Computed values

* F on O's site in amorphous InGaZnO4 of low density (5.53 g/cm³), at an O site originally bonded to Zn at 2.07 Å, In at 2.09 Å, In at 2.15 Å, Zn at 2.17 Å: HSE06 (relaxed in HSE06) (remark: a learned potential made the glass; not checked against measurements; one site in one model) reaction energy for filling the oxygen vacancy with ½F$_{2}$ (charge state 0 → +1, Fermi level at the CBM, negative if favorable) -4.06 eV, reaction energy for filling the oxygen vacancy with ½F$_{2}$ (charge state +2 → +1, Fermi level at the CBM, negative if favorable) -4.43 eV
* W (Im$\bar{3}$m), under uniaxial compression along [100], all other stress components relaxed: DFT (r2SCAN) relative volume change at 10.9% compressive strain -3.7 %, relative volume change at 12% compressive strain -3.4 %, relative volume change at 14% compressive strain -1.4 %
* Al (Fm$\bar{3}$m), interstitial hydrogen: r²SCAN + defect scattering theory specific residual resistivity (dilute limit) 0.863 μΩ cm per at.%
* wurtzite Zn0.67Mg0.33O with Al on 8.33% of the cation sites and compensating vacancies on 4.17% of the cation sites, stress-free, one quasi-random Zn26Mg16Al4O48 cell: r²SCAN+rVV10 mean Z*$_{⊥}$(Zn), perpendicular to c 1.98 e, mean Z*$_{∥}$(Zn), parallel to c 2.04 e, mean Z*$_{⊥}$(Mg), perpendicular to c 1.90 e, mean Z*$_{∥}$(Mg), parallel to c 1.98 e, mean Z*$_{⊥}$(Al), perpendicular to c 2.67 e, mean Z*$_{∥}$(Al), parallel to c 2.69 e
* full-Heusler Ga$_{2}$LiRh, geometry optimized at the r²SCAN level: DFT-PBEsol ρ₀λ figure of merit in the constant-mean-free-path approximation 7.98 ×10⁻¹⁶ Ω m²
* HfF$_{4}$(100) plus one HfF$_{4}$ unit, ligand transfer F* + AlCl(CH3)2 → CH3* + AlFCl(CH3), which hands CH3 to the added Hf atom (originally bonded to 6 F), cell area 1.52 nm²: transition-state theory on r²SCAN+rVV10 (remark: this method missed its lab check on barriers; a higher saddle may lie on the way; the barrier may be largely the molecule's release from another site; the products lie above the transition state) log10 of the unimolecular rate constant in s⁻¹ at 150 °C, adsorbed state to transition state -0.5, log10 of the unimolecular rate constant in s⁻¹ at 250 °C, adsorbed state to transition state 1.8, log10 of the unimolecular rate constant in s⁻¹ at 350 °C, adsorbed state to transition state 3.4
* H-covered Si(001)-2×1, reaction GeCl4(g) + H* → GeCl3* + HCl(g) (exchange with a surface group; the two bonds swap partners) at a surface Si atom, surface supercell of 2.36 nm²: rev-vdW-DF2//r²SCAN+rVV10 (remark: not checked against measurements) E$_{a}$ from the adsorbed state 1.46 eV, transition state energy with respect to the isolated reactants 1.14 eV, reverse activation energy from the adsorbed products 1.66 eV, E$_{a}$,overall incl. desorption (largest energy increase from any state to a later one) 1.46 eV
* bixbyite In2O3 (Ia-3), Cr on In's site, charge 0, spin 3/2, on the In site with 6 O at a mean 2.18 Å, about S6 symmetry: PBEsol on HSE06 geometries total chromium spin population 2.73 electrons, total indium spin population 0.13 electrons, total oxygen spin population 0.15 electrons
* gas-phase fragmentation [La(NH$_{2}$)]⁻ → [NH$_{2}$]⁻ + La: ωB97M-V//ωB97X-D3(BJ) (remark: not checked against measurements; an atom's spin-orbit lowering may be too small) dissociation energy D_0 3.76 eV
* P4mm PbTiO$_{3}$(001) slab between two RuO$_{2}$-terminated SrRuO$_{3}$(001) electrodes held at the same potential, single-domain PbO-terminated slab at -3% biaxial misfit strain, 17 cation layers thick, cubic perovskite SrRuO$_{3}$ constrained to the slab's in-plane lattice, abrupt contacts: RPBE on r²SCAN+rVV10 geometries (remark: not checked against measurements; sensitive to spin; carriers spilled into the film in r2SCAN+rVV10, so barriers and fields reflect a pinned band edge, not the interface) out-of-plane electric field E$_{z}$ inside the film (negative if antiparallel to P) -5.0 MV/cm
* α-quartz O$_{2}$Si (P3$_{2}$21), vacancy–germanium defect pair ($\mathrm{V_{O}}$–$\mathrm{Ge_{Si}}$), charge 0, atom: Si with 3 O at 1.60 to 1.62 Å and 1 Ge at 2.45 Å, 1.4 Å from the defect: HSE06 ΔSCF on r²SCAN geometries (remark: such values missed their lab check; the frozen core may make Si's shifts 10 to 20% too large) Si 2p core-level shift relative to the perfect crystal -0.11 eV
* OH-terminated m-HfO$_{2}$($\bar{1}$11) (terminal OH: 2.3 nm⁻², bridging OH: 2.3 nm⁻²), adsorbed product of the step O-Hf(NMe2)3* → O-Hf(NMe2)(NMeCH2)* + HNMe2 (earlier: Hf(NMe2)4 binds at O-H and loses NMe2 as HNMe2), coverage 0.76 × 10¹⁴ cm⁻²: r²SCAN on r²SCAN+rVV10 geometries (remark: the product may have lower forms) change in vacuum level on adsorption (after minus before) -0.50 eV